Computed values

Crystal  Case  Theory  Remark  200 °C forward rate constant, log10(k/s⁻¹)  300 °C forward rate constant, log10(k/s⁻¹)  400 °C forward rate constant, log10(k/s⁻¹)
reaction TaCp2N* → TaCp2* + N* on N-terminated ε-TaN(10-11)  -  harmonic transition-state theory on optB88-vdW//rev-vdW-DF2  the same calculation in rev-vdW-DF2 missed its lab check on barriers; an adsorbate's ring lies on the surface, and has nearly left its metal; the saddle has no imaginary mode on a rigid slab; the barrier may be far too high, as the path may not begin at the reactant's lowest pose  -5.0  -2.0  0.1
*MoCl5 → *MoCl4 + *Cl on Mo(321) predosed with silicon to 5.4 atoms nm⁻²  1.11 nm² cell  harmonic transition-state theory on r2SCAN+rVV10//rev-vdW-DF2  the same calculation in rev-vdW-DF2 missed its lab check on clean surfaces' barriers; an adsorbed state may be short-lived; it may split as it lands; may be too fast, as any rise to the separated fragments isn't counted  11.9  12.0  12.1